Computed values

polar orthorhombic HfO2 [#29], chromium interstitial defect, lowest-energy state along the hop path by r2SCAN meta-GGA (remark: the supercell may bias an open shell's anisotropy; not checked against measurements) → P_min (q = 0), lowest principal value of the elastic dipole tensor Pij (P > 0 for expansion) 13.2 eV, intermediate principal elastic dipole component, charge 0 (sign convention: positive = expansive) 15.6 eV, P1 in the 0 charge state (elastic dipole principal values ordered P1 ≥ P2 ≥ P3, positive for dilatation of the crystal) 18.0 eV